| Formula | Symmetry | System | Functional | Remark | Result |
|---|---|---|---|---|---|
| Fe(C₄H₄N₈)(SCN)₂·2H₂O | P-1, triclinic | conduction electrons | HSE06 with spin–orbit coupling | The electrons are so heavy that they may hop rather than move in bands, which the calculation assumes | Seebeck coefficient S at T = 600 K and doping concentration 1e+18 cm⁻³ -743 μV/K; Seebeck coefficient S at T = 600 K and doping concentration 1e+19 cm⁻³ -545 μV/K; Seebeck coefficient S at T = 600 K and doping concentration 1e+20 cm⁻³ -345 μV/K; Seebeck coefficient S at T = 600 K and doping concentration 1e+21 cm⁻³ -136 μV/K |
| Al₂CuAgS₄ | I-42m, tetragonal | conduction electrons | r²SCAN with spin–orbit coupling | - | Seebeck coefficient S at T = 600 K and doping concentration 1e+18 cm⁻³ -410 μV/K; Seebeck coefficient S at T = 600 K and doping concentration 1e+19 cm⁻³ -219 μV/K; Seebeck coefficient S at T = 600 K and doping concentration 1e+20 cm⁻³ -75 μV/K |
| Sn2Te5 | C2/m | electrons | r²SCAN with spin–orbit coupling | The undoped crystal's own electrons and holes change the coefficient by 10 μV/K or more up to 10¹⁸ per cm³ at 300 K, up to 10¹⁹ at 600 K and up to 10²⁰ at 900 K, and the second set's often at heavier doping and lower temperature too. Those values, of which some even have their sign reversed, hang on the gap, and on giving electrons and holes the same relaxation time. r2SCAN usually makes a gap too narrow. HSE06 gives these bands a gap of 0.32 eV | Seebeck coefficient S at T = 600 K and doping concentration 1e+18 cm⁻³ 14 μV/K; Seebeck coefficient S at T = 600 K and doping concentration 1e+19 cm⁻³ -193 μV/K; Seebeck coefficient S at T = 600 K and doping concentration 1e+20 cm⁻³ -161 μV/K; Seebeck coefficient S at T = 600 K and doping concentration 1e+21 cm⁻³ -90 μV/K |
| BiMgBa₂Sb | Cmc2₁, orthorhombic | hole transport | HSE06 with spin–orbit coupling | - | Seebeck coefficient S at T = 600 K and doping concentration 1e+18 cm⁻³ 518 μV/K; Seebeck coefficient S at T = 600 K and doping concentration 1e+19 cm⁻³ 325 μV/K; Seebeck coefficient S at T = 600 K and doping concentration 1e+20 cm⁻³ 157 μV/K; Seebeck coefficient S at T = 600 K and doping concentration 1e+21 cm⁻³ 40 μV/K |
| Zn2Sn2Sb3As | C2 | holes | HSE06 with spin–orbit coupling | - | Seebeck coefficient S at T = 600 K and doping concentration 1e+18 cm⁻³ 372 μV/K; Seebeck coefficient S at T = 600 K and doping concentration 1e+19 cm⁻³ 271 μV/K; Seebeck coefficient S at T = 600 K and doping concentration 1e+20 cm⁻³ 130 μV/K |
| Ga₂MgGeN₄ | I-42m, tetragonal | conduction electrons | HSE06 with spin–orbit coupling | - | Seebeck coefficient S at T = 600 K and doping concentration 1e+18 cm⁻³ -391 μV/K; Seebeck coefficient S at T = 600 K and doping concentration 1e+19 cm⁻³ -202 μV/K; Seebeck coefficient S at T = 600 K and doping concentration 1e+20 cm⁻³ -65 μV/K |
| BaSr2Hf2O7 | I4/mmm | holes | HSE06 with spin–orbit coupling | - | Seebeck coefficient S at T = 600 K and doping concentration 1e+18 cm⁻³ 737 μV/K; Seebeck coefficient S at T = 600 K and doping concentration 1e+19 cm⁻³ 539 μV/K; Seebeck coefficient S at T = 600 K and doping concentration 1e+20 cm⁻³ 344 μV/K; Seebeck coefficient S at T = 600 K and doping concentration 1e+21 cm⁻³ 175 μV/K |
| Bi₂SrB₄O₁₀ | P-1, triclinic | conduction electrons | r²SCAN with spin–orbit coupling | The electrons are so heavy that they may hop rather than move in bands, which the calculation assumes | Seebeck coefficient S at T = 600 K and doping concentration 1e+18 cm⁻³ -724 μV/K; Seebeck coefficient S at T = 600 K and doping concentration 1e+19 cm⁻³ -526 μV/K; Seebeck coefficient S at T = 600 K and doping concentration 1e+20 cm⁻³ -327 μV/K; Seebeck coefficient S at T = 600 K and doping concentration 1e+21 cm⁻³ -120 μV/K |
| Al₅W | P6₃22, hexagonal | hole transport | HSE06 with spin–orbit coupling | - | Seebeck coefficient S at T = 600 K and doping concentration 1e+18 cm⁻³ 0 μV/K; Seebeck coefficient S at T = 600 K and doping concentration 1e+19 cm⁻³ 0 μV/K; Seebeck coefficient S at T = 600 K and doping concentration 1e+20 cm⁻³ 0 μV/K; Seebeck coefficient S at T = 600 K and doping concentration 1e+21 cm⁻³ 0 μV/K |
| HgTlAsS₃ | Cmce, orthorhombic | hole transport | HSE06 with spin–orbit coupling | - | Seebeck coefficient S at T = 600 K and doping concentration 1e+18 cm⁻³ 691 μV/K; Seebeck coefficient S at T = 600 K and doping concentration 1e+19 cm⁻³ 493 μV/K; Seebeck coefficient S at T = 600 K and doping concentration 1e+20 cm⁻³ 299 μV/K; Seebeck coefficient S at T = 600 K and doping concentration 1e+21 cm⁻³ 122 μV/K |
| Ag₃PSe₄ | Pmn2₁, orthorhombic | hole transport | r²SCAN with spin–orbit coupling | The undoped crystal's own electrons and holes change the coefficient by 10 μV/K or more up to 10¹⁹ per cm³ at 900 K, and the second set's often at heavier doping and lower temperature too. Those values hang on the gap, and on giving electrons and holes the same relaxation time. r2SCAN usually makes a gap too narrow. HSE06 gives these bands a gap of 1.40 eV | Seebeck coefficient S at T = 600 K and doping concentration 1e+18 cm⁻³ 693 μV/K; Seebeck coefficient S at T = 600 K and doping concentration 1e+19 cm⁻³ 497 μV/K; Seebeck coefficient S at T = 600 K and doping concentration 1e+20 cm⁻³ 301 μV/K; Seebeck coefficient S at T = 600 K and doping concentration 1e+21 cm⁻³ 119 μV/K |
| CuYSrSe₃ | Cmcm, orthorhombic | hole transport | HSE06 with spin–orbit coupling | - | Seebeck coefficient S at T = 600 K and doping concentration 1e+18 cm⁻³ 582 μV/K; Seebeck coefficient S at T = 600 K and doping concentration 1e+19 cm⁻³ 386 μV/K; Seebeck coefficient S at T = 600 K and doping concentration 1e+20 cm⁻³ 208 μV/K; Seebeck coefficient S at T = 600 K and doping concentration 1e+21 cm⁻³ 74 μV/K |